DFT (r2SCAN) predicts that ThMgSbN (space group P63mc) has a calculated bandgap energy of 1.1 eV.